compound	case	theory	remark	shortest bond length between an F atom of the adsorbate and an Mg atom of the surface [Å]	largest change in Xe-F bond length on adsorption [Å]
XeF2/MgO(100) adsorption system with a bare substrate	coverage 0.71 per nm², intact	r²SCAN+rVV10	at best metastable, as a reacted form is lower in r2SCAN+rVV10	2.13	0.048